First-principles data

S adsorbed on free-standing monolayer 1T-HfS2 was studied in dielectric-dependent range-separated hybrid r2SCAN (remark: one charge is never the lowest in HSE06 (negative U); such values missed their lab check), where its ε(0/-) − Ev equals 2.74 eV, its Ec − ε(0/-) equals 0.32 eV, its ε(-/2-) − Ev equals 2.31 eV and its Ec − ε(-/2-) equals 0.75 eV.

Within r2SCAN meta-GGA, an H atom (of a hydroxyl; nearest O at 1.011 and 1.69 Å; its O has Zn at 2.03 Å (which has 4 O), Zn at 2.13 Å (5 O), In at 2.19 Å (5 O)) at interstitial H (charge -1; as a hydroxyl; nearest metals Zn at 2.5 Å, Zn at 2.6 Å, Zn at 2.6 Å, Zn at 2.7 Å and In at 2.7 Å) in amorphous ternary oxide containing indium and zinc in a mole ratio of 1 to 5 (remark: such values missed their lab check, which had only other elements; a learned potential made the glass; it may ionize in a larger cell; metals trap two of the electrons, and in HSE06 such forms are almost never as stable as charge +1; includes a lasting rearrangement of the glass) is found to have a ²H QCC (C_Q) of 0.171 MHz and a η (EFG) of 0.03.

the reaction Mo(cyclo[CCHCHCHCHCH])(C6H6)* → Mo(C6H6)* + cyclo[CCHCHCHCHCH]* on Mo(111) was studied in harmonic transition-state theory on rev-vdW-DF2 (remark: this method missed its lab check on barriers; an adsorbate's ring lies on the surface, and has nearly left its metal), where its decadic logarithm of the forward rate coefficient in s⁻¹ at 200 °C equals 11.1, its decadic logarithm of the forward rate coefficient in s⁻¹ at 300 °C equals 11.3 and its decadic logarithm of the forward rate coefficient in s⁻¹ at 400 °C equals 11.5.

Within LAK on r2SCAN geometries, a Ga atom (bonded to 4 O; 2.69 Å from the defect) at an O vacancy with one H 3.0 Å away (charge -1; as H on metal; the missing O was bonded to 1 In, 1 Ga and 1 Zn; the metals nearest to the vacant site are Zn at 1.6 Å, In at 2.0 Å, Ga at 2.5 Å, Zn at 3.1 Å and Zn at 3.5 Å) in InGaZnO4 (amorphous, quench rate = 270 K/ps) (remark: such values missed their lab check; a learned potential made the glass; it may ionize in a larger cell; metals trap two of the electrons, and in HSE06 such forms are almost never as stable as charge +1; includes a lasting rearrangement of the glass) is found to have a C_Q(⁷¹Ga) of -15.8 MHz.